When the (100) surface of tetragonal SrCu<sub>2</sub>Ge<sub>2</sub> (I4/mmm) (t<sub>film</sub> = 8.4 Å) is calculated with DFT (PBE) (remark: doubtful: it includes the strain energy of another functional's geometry), the surface energy γ is 0.93 J/m².
We ran DFT (PBE) on the (10-10) surface of trigonal LiMg<sub>2</sub> (P-3m1) (t<sub>film</sub> = 8.2 Å) (remark: doubtful: it includes the strain energy of another functional's geometry) and found that its surface energy γ is 0.67 J/m².
When the (100) surface of monoclinic W<sub>2</sub>MoSi<sub>6</sub> (C2/m) (t<sub>film</sub> = 7.8 Å) is calculated with DFT (PBEsol), the surface energy γ is 2.70 J/m².
We ran PET-OMat-S (machine-learned potential) on the (001) surface of Pt2Mo-type VNi<sub>2</sub> (Immm) (t<sub>film</sub> = 15.0 Å) and found that its surface energy γ is 2.52 J/m².
We ran DFT (PBE) on the (11-20) surface of TaSi3C4 (P3m1) (7.9 Å film) (remark: doubtful: it includes the strain energy of another functional's geometry) and found that its surface energy γ is 2.16 J/m².
We ran r2SCAN meta-GGA on the (010) surface of monoclinic CSi<sub>2</sub>N<sub>4</sub> (P2<sub>1</sub>/m) (t<sub>film</sub> = 5.5 Å) and found that its surface energy γ is 0.99 J/m².
We ran DFT (PBEsol) on the (11-20) surface of trigonal InGaSb<sub>2</sub> (P3m1) (t<sub>film</sub> = 8.9 Å) and found that its surface energy γ is 0.40 J/m².
We ran DFT (PBE) on the (010) surface of orthorhombic Ba<sub>3</sub>Al<sub>2</sub>Si<sub>2</sub> (Immm) (t<sub>film</sub> = 7.7 Å) and found that its surface energy γ is 0.73 J/m².
We ran MEAM (force field) on the (110) surface of B2 CoAl (Pm-3m) (t<sub>film</sub> = 16.1 Å) and found that its surface energy γ is 1.77 J/m².
When the (110) surface of B1 LiCl (t<sub>film</sub> = 5.4 Å) is calculated with PBE+D3 (remark: doubtful: it includes the strain energy of another functional's geometry), the surface energy γ is 0.65 J/m².
We ran DFT-LDA on the (0001) surface of hexagonal MoPb<sub>2</sub> (P6<sub>2</sub>22) (t<sub>film</sub> = 12.6 Å) (remark: doubtful: it includes the strain energy of another functional's geometry) and found that its surface energy γ is 0.88 J/m².
When the (110) surface of CsCl-type YCu (t<sub>film</sub> = 14.5 Å) is calculated with PW91 (remark: doubtful: it includes the strain energy of another functional's geometry), the surface energy γ is 1.27 J/m².
We ran PET-OMat-S+D3(BJ) (machine-learned potential) on the (11-20) surface of trigonal In<sub>3</sub>P<sub>2</sub>Sb (P3m1) (t<sub>film</sub> = 6.6 Å) and found that its surface energy γ is 0.65 J/m².
We ran optB88-vdW on the (010) surface of HfTaSi (Pnma) (3.6 Å film) (remark: doubtful: it includes the strain energy of another functional's geometry) and found that its surface energy γ is 2.56 J/m².
When the (11-20) surface of rhombohedral Hg<sub>4</sub>ZnTe<sub>5</sub> (R3m) (t<sub>film</sub> = 6.8 Å) is calculated with DFT-LDA (remark: doubtful: it includes the strain energy of another functional's geometry), the surface energy γ is 0.28 J/m².
We ran rigid-ion Morse (force field) on the (11-20) surface of ilmenite-type MgTiO<sub>3</sub> (t<sub>film</sub> = 10.2 Å) and found that its surface energy γ is 1.77 J/m².
When the (100) surface of orthorhombic IrSbTe (Pca2<sub>1</sub>) (t<sub>film</sub> = 9.6 Å) is calculated with DFT (PBE) (remark: doubtful: it includes the strain energy of another functional's geometry), the surface energy γ is 0.96 J/m².
When the (100) surface of monoclinic Fe<sub>2</sub>Co<sub>5</sub> (C2/m) (t<sub>film</sub> = 4.1 Å) is calculated with DFT (PBEsol), the surface energy γ is 2.70 J/m².
We ran DFT (PBE) on the (100) surface of orthorhombic VNbO<sub>4</sub> (Imm2) (t<sub>film</sub> = 8.0 Å) and found that its surface energy γ is 0.46 J/m².
We ran PET-MAD-S 1.6 (machine-learned potential) on the (111) surface of L12 YIn<sub>3</sub> (t<sub>film</sub> = 10.5 Å) and found that its surface energy γ is 0.81 J/m².
When the (0001) surface of alpha-Ti (P6<sub>3</sub>/mmc) (t<sub>film</sub> = 13.7 Å) is calculated with MS2 (remark: doubtful: it includes the strain energy of another functional's geometry), the surface energy γ is 2.29 J/m². Measurements on Ti (P63/mmc) find a mean surface energy of 1.7 J/m².
When the (11-20) surface of hexagonal Au<sub>2</sub>AgPd (P-6m2) (t<sub>film</sub> = 4.3 Å) is calculated with DFT (PBE), the surface energy γ is 1.10 J/m².
We ran DFT (PBE) on the (11-20) surface of CdZnS2 (R3m) (6.0 Å film) and found that its surface energy γ is 0.37 J/m².
When the (110) surface of AgPAsI (Pmm2) (5.5 Å film) is calculated with r2SCAN meta-GGA (remark: doubtful: it includes the strain energy of another functional's geometry), the surface energy γ is -0.08 J/m².